First-principles data

DFT-PBEsol gives the PtCeSi (100) surface (I4_1md) (slab thickness = 6.1 Å) a γ_surf of 1.7 J m⁻².
SevenNet-0 (machine-learned potential) predicts that the PdTeI (001) surface (P4_2/mmc) (slab thickness = 5.6 Å) has a γ_surf of 0.0 J m⁻².
rev-vdW-DF2 predicts that the RuZr4 (110) surface (I4/m) (slab thickness = 11.0 Å) (remark: doubtful: it includes the strain energy of another functional's geometry) has a γ_surf of 1.7 J m⁻².
SG4 gives the Al4Ni5Sc (110) surface (P4/mmm) (slab thickness = 6.1 Å) (remark: doubtful: it includes the strain energy of another functional's geometry) a γ_surf of 1.8 J m⁻².
SG4 predicts that the SrBaSi (100) surface (Pnma) (slab thickness = 12.6 Å) (remark: doubtful: it includes the strain energy of another functional's geometry) has a γ_surf of 0.6 J m⁻².
PET-OMAD-S (machine-learned potential) predicts that the (010) surface of Nb11Mo (Cmmm) (13.8 Å film) has a γ_surf of 2.1 J m⁻².
r²SCAN+SOC gives the CaSrNF (11-20) surface (R3m) (slab thickness = 5.4 Å) a γ_surf of 1.2 J m⁻².
DFT-r2SCAN predicts that the NiY2BaO5 (100) surface (Immm) (slab thickness = 7.5 Å) (remark: not the ground state) has a γ_surf of 1.3 J m⁻².
DFT-PBEsol predicts that the Sn2Al2GaRhSc3 (010) surface (Amm2) (slab thickness = 12.0 Å) has a γ_surf of 1.2 J m⁻².
DFT-HSE06 predicts that the RuV11 (001) surface (Immm) (slab thickness = 12.5 Å) (remark: doubtful: it includes the strain energy of another functional's geometry) has a γ_surf of 2.9 J m⁻².
MACE-MPA-0 (machine-learned potential) predicts that the (100) surface of BaAg3In (I4mm) (7.5 Å film) has a γ_surf of 0.5 J m⁻².
DFT-HSE06 predicts that the (10-10) surface of SrMgAl4 (P6/mmm) (16.1 Å film) (remark: doubtful: it includes the strain energy of another functional's geometry) has a γ_surf of 1.1 J m⁻².
BEEF-vdW gives the Mg5Sb (100) surface (Cmmm) (slab thickness = 4.4 Å) (remark: doubtful: it includes the strain energy of another functional's geometry) a γ_surf of 0.7 J m⁻².
DFT-r2SCAN predicts that the Ga2Sr3O6 (101) surface (I4/mmm) (slab thickness = 11.3 Å) has a γ_surf of 0.9 J m⁻².
DFT-HSE06 gives the CdZr (101) surface (P4/nmm) (slab thickness = 8.7 Å) (remark: doubtful: it includes the strain energy of another functional's geometry) a γ_surf of 1.4 J m⁻².
r²SCAN+rVV10 predicts that the Zn5Ni2La (010) surface (Immm) (slab thickness = 7.2 Å) has a γ_surf of 1.5 J m⁻².
PET-OMAD-S (machine-learned potential) gives the (110) surface of Ru2AlSi (P4/mmm) (8.3 Å film) a γ_surf of 2.2 J m⁻².
DFT-r2SCAN predicts that the IrHf2 (100) surface (I4/mmm) (slab thickness = 6.5 Å) has a γ_surf of 2.5 J m⁻².
r²SCAN+SOC predicts that the Ru3Nb5 (110) surface (P4/mmm) (slab thickness = 9.0 Å) (remark: doubtful: it includes the strain energy of another functional's geometry) has a γ_surf of 2.3 J m⁻².
DFT-PBEsol gives the YSr2SbO6 (11-20) surface (R-3) (slab thickness = 5.9 Å) a γ_surf of 1.2 J m⁻².
DFT-r2SCAN predicts that the (11-20) surface of VMoC (P3m1) (4.4 Å film) has a γ_surf of 3.5 J m⁻².
DFT-PBEsol predicts that the (001) surface of LaNi4In6 (I-42m) (9.5 Å film) has a γ_surf of 1.4 J m⁻².
GAM predicts that the (11-20) surface of SrZn2 (P63/mmc) (8.7 Å film) (remark: doubtful: it includes the strain energy of another functional's geometry) has a γ_surf of 0.8 J m⁻².
DFT-r2SCAN gives the Co7Ti6 (10-11) surface (R-3m) (slab thickness = 8.1 Å) (remark: doubtful) a γ_surf of 2.5 J m⁻².